{"compound": "Ge₂Si₇C", "space_group": "Cm, #8", "system": "neutral Ge_Si center (site 5 of 7), 30 atoms per supercell", "method": "DFT-PBE", "DOS near EF (about ±0.4 eV) [states/eV per atom]": 0.060}
{"compound": "3R-MoSe2", "space_group": "R3m", "system": "sheet, 4 layers", "method": "optB88-vdW", "electron band mass [mₑ]": 0.56}
{"compound": "ZrTiS4", "space_group": "P21212", "method": "HSEsol", "computed band gap [eV]": 1.27}
{"compound": "PtMn₃", "space_group": "P6₃/mmc, #194", "system": "(0001) face, 6.0 Å thick layer", "method": "revPBE", "remark": "doubtful", "work function Φ [eV]": 4.95}